{"compound": "gas-phase DEA reaction ScH2 + e⁻ → ScH⁻ + H", "method": "ωB97M-V//ωB97X-D3(BJ)", "remark": "not checked against measurements", "thermodynamic threshold energy at 0 K [eV]": 2.11}
{"compound": "gas-phase ion-pair formation e⁻ + Se(OEt)2 → Se(OEt)⁻ + OEt⁺ (rearranged) + e⁻", "method": "CCSD(T)//ωB97X-D3(BJ)", "remark": "not checked against measurements", "thermodynamic threshold energy at 0 K [eV]": 6.96}